{"formula": "Ni4SiGe3", "sg": "Pm", "case": "-1.6% biaxial strain in the (100) plane", "xc": "PBEsol", "maximum first-shell bond length around silicon [Å]": 2.406, "relative change in the (100) interplanar spacing [%]": 2.070}
{"formula": "Ge5Si3", "sg": "Cm", "case": "+4.5% uniaxial strain along [100]", "xc": "PBEsol", "maximum first-shell bond length around silicon [Å]": 2.478, "average transverse strain [%]": -0.724}